Crystal & Symmetry & Functional & Result \\
\hline
Sr$_{7}$Mn$_{4}$O$_{15}$ & No. 139 & r2SCAN+U & bulk modulus 144 GPa \\
TeSe$_{2}$ & No. 166 & r2SCAN+rVV10 & density 5.64 g/cm³; cohesive energy 2.63 eV/atom \\